Calculated properties

compound, system, method, "d(Mo-O) of the new bond, product [Å]"
"hydroxylated monoclinic HfO2(-111) surface with terminal and bridging OH densities of 2.3 and 2.3 nm⁻², respectively", "reaction O-H* + MoCl5 → O-MoCl4* + HCl (first ligand exchange), lateral cell area of 1.31 nm²", r²SCAN+rVV10, 2.27